crystal	symmetry	case	method	remark	⁷³Ge Fermi contact hyperfine interaction [MHz]	uniaxial part (A∥ − A_iso)/2 of the Ge-73 hyperfine tensor [MHz]
diamond-cubic germanium	-	substitutional carbon adjacent to substitutional nitrogen, at the measured lattice, charge 0, spin 1/2, about C3v symmetry, nucleus: Ge with 4 Ge at 2.44 to 2.47 Å, 3.54 Å from the atom with the most spin, mean of 3 alike	HSE06	the isotropic part lacks core polarization	-14.0	-2.73
wurtzite AlN	P63mc	Ge on Al's site next to Sc on Al's site, charge 0, spin 1/2, about C1 symmetry, nucleus: Ge with 4 N at 1.89 to 1.97 Å, part of the defect and with the most spin	r2SCAN on HSE06 geometries	this charge is never the stable one; the isotropic part lacks core polarization	-168	-9.84
rutile germania	P42/mnm, no. 136	substitutional cadmium impurity at the germanium site, charge -1, spin 1/2, about D2h symmetry, nucleus: Ge with 6 O at 1.85 to 1.91 Å, 3.45 Å from the atom with the most spin, mean of 4 alike	PBEsol on HSE06 geometries	the isotropic part lacks core polarization	1.54	-0.15